PET-OMat-S (machine-learned potential) predicts that ordered PdGe0.5Si0.5 (#25) has a cell volume per atom of 16.9 Å3/atom. SevenNet-l3i5 (machine-learned potential) gives ordered Sn0.2Si0.8C (#82) a cell volume per atom of 11.5 Å3/atom. rigid-ion Morse (force field) predicts that BaSrZr2O6 (#123) has a cell volume per atom of 14.6 Å3/atom. PBEsol gives TiWC2 (#166) a cell volume per atom of 10.0 Å3/atom. rVV10 gives Ga2S2Se (#164) (0.5 GPa) a cell volume per atom of 23.2 Å3/atom. CHGNet 0.3.0 (machine-learned potential) predicts that CuLaOTe (#129) has a cell volume per atom of 20.9 Å3/atom. r2SCAN predicts that Ge7Si5 (R3) has a cell volume per atom of 21.6 Å3/atom. SevenNet-l3i5 (machine-learned potential) gives Ba2TiSnO6 (#123) (-2% equibiaxial strain in (001)) a cell volume per atom of 13.6 Å3/atom.